DFT results

Formula, Space group, Case, Functional, Remark, ΔE_sub [eV]
SrSn2, P-3m1, "Zn substituting for Sn, 1 in 18", PET-OMAD-S (machine-learned potential), -, 0.42
Sc₇Te (scandium telluride), Cmcm, "Br replacing Te (Br_Te), substituted fraction x = 1/4", GAM, doubtful: it includes the strain energy of another functional's geometry, 0.38